Computed values

unsupported 8-cation-layer (011) slab cleaved from ferroelectric o-HfO2 (Pca21), polar axis ∥ c, 1 (3 O → 2 N)/37 Å² per face
functional: r2SCAN+rVV10
remark: not checked against measurements; includes the effect of the field from its faces' net charge
excess stress per surface in the direction of the 5.22 Å cell edge (positive values tensile): -0.36 N/m
unsigned excess shear stress τ per film face along the cell's 5.22 Å side: 0.28 N/m